## Sc3RuCo2Ga3 (P-62m)
DFT-PBEsol results
remark: doubtful
largest spin moment on one atom: 0.274 μB

## Zr2SiC (P63/mmc)
BEEF-vdW results
energy of formation: -0.79 eV/atom